Computed values

| compound | system | theory | remark | VBM position with the wurtzite VBM as zero, anion-aligned [eV] | conduction-band offset relative to the wurtzite phase, aligned at the anions [eV] |
|---|---|---|---|---|---|
| sphalerite-type Al$_{0.83}$Sc$_{0.17}$N with Y occupying 12.5% of the cation sublattice | stress-free, one quasi-random Al34Sc8Y6N48 cell | HSE06 on r2SCAN+rVV10 geometries | not checked against measurements | -0.04 | -0.56 |